MoPBr in R3m, sheet, 1 layer | DFT (r2SCAN) | calculated minimum direct energy gap: 0.440 eV
GaAlPSb in P3m1, (11-20) surface, 4.1 Å film | HSE06+D3(BJ) | calculated minimum direct energy gap: 2.379 eV